Task: estimate the r²SCAN result for the (100) face of Ir8Rh (#139) (8.1-Å-thick slab).
Answer: calculated bandgap energy 0.0 eV

Q: What does HISS give for the (001) surface of HfTaGe (I4/mmm) (14.6 Å film)?
A: The calculated bandgap energy is 0.0 eV.

When Ag2GeTe3 (phase not stated) is measured, the band gap is 0.25 eV (thermal gap, transport).
Task: estimate the r2SCAN+SOC result for Ag2GeTe3 (#44).
Answer: calculated bandgap energy 0.0 eV

Task: estimate the LDA result for the (110) face of GaNZr3 (#63) (6.4-Å-thick slab).
Answer: calculated bandgap energy 0.0 eV

Q: What does r2SCAN+SOC give for HgZn2S3 (R3m)?
A: The calculated bandgap energy is 1.1 eV.

Task: estimate the HSE06 result for the (11-20) face of AgAu2SrZn2 (#164) (8.9-Å-thick slab).
Answer: calculated bandgap energy 0.0 eV

Task: estimate the LDA result for the (11-20) face of AgCrTe2 (#166) (7.9-Å-thick slab).
Answer: calculated bandgap energy 0.0 eV

Task: estimate the HSE06 result for the (111) face of ordered Mg2Si0.25Sn0.75 (#221) (7.7-Å-thick slab).
Answer: calculated bandgap energy 0.8 eV

When BNi3 (Pnma) is measured, the band gap is 0 eV (a metal, no gap).
Q: What does HISS give for BNi3 (#121)?
A: The calculated bandgap energy is 0.0 eV.

Q: What does HSE06 give for the (11-20) surface of ScCuOS (R-3m) (3.6 Å film)?
A: The calculated bandgap energy is 2.4 eV.

Task: estimate the HSE06 result for C6Hf2Ta3V (#12).
Answer: calculated bandgap energy 0.0 eV

Q: What does HSE06+D3(BJ) give for a nanosheet of AsS6Sb3 (#26) (2 layers thick)?
A: The calculated bandgap energy is 1.4 eV.

Task: estimate the HISS result for the (100) face of CuGaZr (#62) (6.5-Å-thick slab).
Answer: calculated bandgap energy 0.0 eV

Q: What does PBEsol+D3(BJ) give for a sheet of GeSbSe (C2/m) (2 layers)?
A: The calculated bandgap energy is 0.2 eV.

Task: estimate the r²SCAN result for Ca3La4 (I4/mmm).
Answer: calculated bandgap energy 0.0 eV

Task: estimate the rev-vdW-DF2 result for S4Se2Sn3 (#8).
Answer: calculated bandgap energy 0.7 eV

Experimentally, Al3Mn (phase not stated) has a band gap of 0 eV (metallic, no gap).
Task: estimate the HISS result for Al3Mn (#69).
Answer: calculated bandgap energy 0.0 eV

Q: What does HSE06 give for the (101) surface of Sc4ZrAg (P4/mmm) (9.3 Å film)?
A: The calculated bandgap energy is 0.0 eV.

Q: What does HISS give for F6RuTl (#166)?
A: The calculated bandgap energy is 3.7 eV.

Measurements on bulk PbS2Sn (Pnma) find an optical gap of 1.05 eV.
Q: What does HISS give for the (010) face of PbS2Sn (#12) (10.3-Å-thick slab)?
A: The calculated bandgap energy is 0.2 eV.

Task: estimate the HSE06 result for the (100) face of Cu3Ge2Sr (#12) (14.2-Å-thick slab).
Answer: calculated bandgap energy 0.0 eV

Task: estimate the HISS+SOC result for the (010) face of ordered Ga1.5Al0.5NAs (#8) (5.3-Å-thick slab).
Answer: calculated bandgap energy 1.8 eV

Task: estimate the HSE06 result for the (10-10) face of AgIr2Mg6 (#164) (7.9-Å-thick slab).
Answer: calculated bandgap energy 0.0 eV

Task: estimate the HSE06 result for ordered Ba0.5Ca0.5MgPH (#74).
Answer: calculated bandgap energy 2.1 eV

Task: estimate the HSEsol result for the (100) face of CNaNpO5 (#31) (4.9-Å-thick slab).
Answer: calculated bandgap energy 3.5 eV

Task: estimate the optB86b-vdW result for a (0001) thin film of RuV2 (≈13-Å-thick layer, film plane {111} in the underlying cubic frame, outermost V exchanged for Ta).
Answer: calculated bandgap energy 0.0 eV

Task: estimate the rev-vdW-DF2 result for a nanosheet of Cl2O4Sr (#68) (2 layers thick).
Answer: calculated bandgap energy 2.5 eV

Task: estimate the vdW-DF3-opt1 result for AsCuPdSbSr (#129).
Answer: calculated bandgap energy 0.0 eV

Experiment gives KNa2Sb (cubic, AlCu2Mn type, Fm-3m) a band gap of 1.0 eV (p-type).
Q: What does r²SCAN give for the (110) surface of KNa2Sb (Fm-3m) (10.9 Å film)?
A: The calculated bandgap energy is 0.9 eV.

Q: What does HSE06 give for the (10-10) face of In3La3Rh2 (#189) (19.8-Å-thick slab)?
A: The calculated bandgap energy is 0.0 eV.

Q: What does HSE06 give for TaW5Pt2 (P-4m2)?
A: The calculated bandgap energy is 0.0 eV.

Task: estimate the mBJ result for KInAu2I4 (I222).
Answer: calculated bandgap energy 2.9 eV